Computed values

| crystal | space group | case | functional | remark | result |
|---|---|---|---|---|---|
| LaNi4Sn | Cmmm | (110) surface, ending in half a plane of Ni over NiSn | r²SCAN | - | workfunction 4.53 eV |
| monoclinic DyNaNiO6W | P2_1 | (001) facet, terminated by half a layer of Na2O2 over 2 O | r²SCAN+U | 4f moments left out | local moment on the nickel atoms nearest the surface 1.64 μ_B |